Simulation summary

compound & symmetry & case & theory & remark & result \\
\hline
additional molybdenum atom in the amorphous Al$_3$O$_3$N matrix & - & E$_F$ at midgap & DD-PBE0 on r²SCAN geometries & not checked against measurements; a learned potential made the glass; a higher charge may be more stable & most stable charge state 2 e \\
reaction Al(N(CH3)2)2F* → Al(N(CH3)2)F* + N(CH3)2* on Al-terminated D023-ZrAl3(110) & - & - & rev-vdW-DF2 & this method puts whole depositions too far uphill & reaction energy (each species adsorbed separately) -0.12 eV \\
HCOO on MeCp-covered Rh(211) (MeCp coverage 1.7 nm⁻²) & - & supercell area of 1.78 nm² & RPBE//rev-vdW-DF2 & the same calculation in rev-vdW-DF2 missed its lab check on clean surfaces; the layer has a lower arrangement that the search missed; the clean surface's cell may differ in width & change in adsorption energy from the clean surface (positive if weaker) -0.12 eV \\
α-Al2O3 & R-3c & Ca on Al's site, charge +2, spin 3/2, about C3 symmetry, nucleus: Al with 6 O at 1.80 to 2.04 Å, 2.0 Å from the atom with the most spin, mean of 3 alike & DD-PBE0 on HSE06 geometries & the ground state is unsure; the isotropic part lacks core polarization & isotropic ²⁷Al hyperfine coupling a -5.55 MHz; axial ²⁷Al hyperfine coupling b (A∥ = a + 2b) -0.20 MHz \\
OH-terminated α-cristobalite SiO$_2$(101) with 4.9 single Si-OH groups per nm² & - & band of the Si-O stretch of OH bonded to Si (mixed with the bend of OH bonded to Si; motion of the slab's own bonds; 8 modes per cell) at the reacting site before the step O-H* + HfBr4 → O-HfBr3* + HBr, 1.6 nm² surface cell & r²SCAN+rVV10 & - & mean length of the stretching bonds 1.630 Å; Cartesian force constant between the bond's two atoms (along the bond) 26.3 eV/Å²; share of the named motion in the band 52 % \\
amorphous Ga-Zn oxide (Ga:Zn = 2:1) & - & O atom (bonded to 3 Ga; 3.46 Å from the defect) at interstitial H (charge -1; as a hydroxyl; nearest metals Ga at 2.4 Å, Zn at 2.5 Å, Zn at 2.7 Å, Ga at 3.2 Å and Ga at 3.2 Å) & r²SCAN & such values missed their lab check; a learned potential made the glass; metals trap two of the electrons & quadrupole coupling C_Q of ¹⁷O 5.21 MHz; field-gradient asymmetry η 0.42 \\
gaseous Zr(O)H & - & name: hydridooxozirconium & binary-encounter-Bethe (BEB) theory on G0W0 levels//ωB97X-D3(BJ) & not checked against measurements & peak total electron-impact ionization cross section 7.87 Å²; electron energy at the peak of the ionization cross section 67 eV \\
a-InGaZnO (In:Ga:Zn = 2:3:1) & - & Ga atom (bonded to 5 O at 1.87 to 2.10 Å), sample 8, generated by quenching, no defect introduced & LAK on r²SCAN geometries & such values missed their lab check; a learned potential made the glass; the sign means little, as η is near 1 & quadrupole coupling C_Q of ⁷¹Ga 14.2 MHz \\
anatase titanium(IV) oxide & I4$_1$/amd & migration of the zinc interstitial, path: the lowest for long-range travel, charge +2 & GGA-PBEsol & not checked against measurements & lowest principal value of the saddle's elastic dipole less the ground state's orientation average (positive if it expands the crystal) -6.3 eV; middle principal value of the saddle's elastic dipole less the ground state's orientation average (positive if it expands the crystal) 3.8 eV; highest principal value of the saddle's elastic dipole less the ground state's orientation average (positive if it expands the crystal) 6.3 eV \\
amorphous InGaZnO4 (cooled at 270 K/ps) & - & 10 non-hydroxyl O atoms (those within 4 Å of the defect) at interstitial H (charge -1; as a hydroxyl; nearest metals Zn at 2.3 Å, Zn at 2.4 Å, In at 3.0 Å, Ga at 3.0 Å and In at 3.0 Å) & r²SCAN & not checked against measurements; a learned potential made the glass; metals trap two of the electrons, and in HSE06 such forms are almost never as stable as charge +1; without the cell's charged background, about 0.2 eV higher per unit of positive charge & mean initial-state O 1s binding-energy shift (relative to the same atoms without the defect) -0.10 eV \\
indium gallium oxide (amorphous, 3 In per 1 Ga) & - & In atom (bonded to 6 O at 2.06 to 2.35 Å), sample 7, generated by quenching, no defect introduced & r²SCAN with semicore states & such values missed their lab check, which had only other elements; a learned potential made the glass & quadrupole coupling C_Q of ¹¹⁵In 140 MHz \\
WSi2 & I4/mmm & Re on W's site, rich limits set by the pure elements or spontaneous vacancies, ignoring other compounds & RPBE on r²SCAN geometries & not checked against measurements; may not be converged with the cell's size & solution energy (W-rich, Re from bulk Re) 0.10 eV; solution energy (Si-rich, Re from bulk Re) -0.81 eV \\